Computed values

[r²SCAN+rVV10] LiInSn₂Cl₆ [R3]: average electron effective mass = 1.00 m_0
[DFT (r2SCAN)] La₃Au₃Si₂ [Cmcm]: ε_2 at 3 eV excluding the intraband (Drude) term = 9.1, ε_2 at 5 eV excluding the intraband (Drude) term = 9.3
[DFT (r2SCAN)] Ti₆Mn₅Rh [Immm]: magnetization = 0.24 T, electron spin polarisation at ε_F = -73 %
[hybrid DFT (HSE06)] Ni₂Fe₃Nb(PO₄)₆ [R3]: theoretical minimum direct energy gap = 4.05 eV